r²SCAN gives La3Y12Sc in P4/mmm a total magnetic moment per atom of 0.00 μ_B/atom.
r²SCAN gives K2Ag2Au in Immm an E_form of -0.13 eV atom⁻¹.